With HISS, we obtain for the (010) surface plane of Bi1 Ga1 O3 (Pmc2₁, no. 26) (slab thickness = 5.9 Å) a conduction band minimum below the vacuum level of 3.25 eV.
Calculations on Co7 Ir1 (R3̄m, no. 166) with SevenNet-0 (machine-learned potential) yield a cell volume per atom of 11.6 Å3/atom.
With MACE-MPA-0 (machine-learned potential), we obtain for FeIr2Ni8 (C2/m) an incompressibility of 241 GPa.
Calculations on a neutral V_O center (site 2 of 3) in Ca1 Fe4 O12 Sr3 (P4/mmm, no. 123) (40 atoms/cell) with HSE12s yield a maximum atom-resolved spin moment of 4.037 μ_B.